Calculations on the (100) surface plane of orthorhombic Sr2CeO4 [Pbam] (6.1 Å slab) with PBEsol yield a computed band gap of 1.96 eV.
With HSE06, we obtain for a neutral tellurium-site vacancy in tetragonal Pd4Ag3Te [I4/mmm] (32-atom cell, μ_i = μ_i(pure element)) (remark: doubtful: it includes the strain energy of another functional's geometry) a formation energy of 2.09 eV.
With r²SCAN, we obtain for WSiGe [Amm2] a density of 10.85 g/cm³, a mean distance to the nearest neighbour of 2.614 Å, a lattice constant a of 4.276 Å, a lattice constant b of 3.254 Å, a lattice constant c of 12.52 Å and a mean distance from Si to its 10 nearest neighbours of 2.688 Å.
With WC, we obtain for the (101) surface plane of tetragonal LaTi2Ga4 [I4/mmm] (12.7 Å slab) a density of states within about 0.2 eV of the Fermi level of 0.995 states/eV per atom.
With vdW-DF3-opt1, we obtain for the (001) surface plane of orthorhombic CaPdIn2 [Cmcm] (11.6 Å slab) a computed band gap of 0.00 eV.
Calculations on neutral antisite copper on the magnesium sublattice (next to 5 Cu and 3 Ir) in trigonal Mg3IrCu2 [P-3m1] (48-atom cell, μ_i = μ_i(pure element)) with HSE06 (remark: doubtful: it includes the strain energy of another functional's geometry) yield a formation energy of 0.79 eV.
Calculations on a neutral lanthanum-site vacancy in rhombohedral La6TaO12 [R-3] (38-atom supercell) with HSE06 yield a density of states within about 0.4 eV of the Fermi level of 0.679 states/eV per atom.
Calculations on monoclinic Cu2Ni5 [C2/m] with EAM (force field) yield an elastic Debye temperature of 447.1 K.
With HSE06, we obtain for a germanium-on-tin substitution in L12 Pt3Sn (1 out of 8) a density of states within about 0.4 eV of the Fermi level of 0.248 states/eV per atom.
Calculations on the (001) surface plane of monoclinic Mg2Au9 [C2/m] (6.2 Å slab) with HSE06 yield a computed band gap of 0.00 eV.
Calculations on an antimony-on-tin substitution in hexagonal NbNiSn [P63/mmc] (1 out of 12) with PET-OMat-S (machine-learned potential) yield a substitution energy of 0.11 eV.
Calculations on a bismuth-on-titanium substitution in rhombohedral SnB2TiO6 [R-3] (1 out of 4) with PBEsol yield a net spin moment of the cell of 1 μB and a largest spin moment on one atom of 0.206 μB.
With WC, we obtain for a tungsten-on-molybdenum substitution (8-fold site) in monoclinic Nb4Mo3Ru7 [P2/m] (1 out of 6) a density of states within about 0.4 eV of the Fermi level of 0.692 states/eV per atom.
With HISS, we obtain for a silicon-on-germanium substitution in hexagonal BaNi2Ge [P63/mmc] (1 out of 8) a density of states within about 0.4 eV of the Fermi level of 0.483 states/eV per atom.
With MACE-MPA-0+D3(BJ) (machine-learned potential), we obtain for a lead-on-zinc substitution in hexagonal ZnTe [P6422] (1 out of 12) a substitution energy of 0.51 eV.
With HSE06, we obtain for the (100) surface plane of tetragonal YZnRhGe2 [I-4m2] (6.0 Å slab) (remark: doubtful: it includes the strain energy of another functional's geometry) a surface energy of 1.48 J/m².